r2SCAN+rVV10 gives P42/mnm MoO2(001) on Fm-3m SrF2(111) a shortest distance across of 2.15 Å and an interface dipole of 0.99 eV.
r2SCAN+rVV10 predicts that Pbam Ti9Se2(010) on P213 RuGe(100) has a shortest distance across of 2.37 Å and an interface dipole of -0.66 eV.
r2SCAN+rVV10 gives the AlB2-type yttrium disilicide (10-10)/magnesium heptaboride (010) interface a shortest distance across of 2.05 Å and an interface dipole of 1.02 eV.
r2SCAN+rVV10 gives the titanium(10-11)/orthorhombic barium titanate (100) interface a shortest distance across of 1.99 Å and an interface dipole of -0.27 eV.
r2SCAN+rVV10 gives the Nb4AlC3(0001)/antimony selenide (100) interface a shortest distance across of 2.54 Å and an interface dipole of -0.12 eV.
r2SCAN+rVV10 gives P6/mmm TaB2(10-12) on R3m InGaZnO4(11-20) a shortest distance across of 1.92 Å and an interface dipole of -0.31 eV.
r2SCAN+rVV10 gives the vanadium aluminum carbide (0001)/trigonal silica(01-11) interface a shortest distance across of 1.95 Å and an interface dipole of 1.31 eV.
r2SCAN+rVV10 predicts that the hexagonal niobium nitride (10-10)/indium monoselenide (0001) (P-6m2) interface has a shortest distance across of 3.24 Å and an interface dipole of 0.05 eV.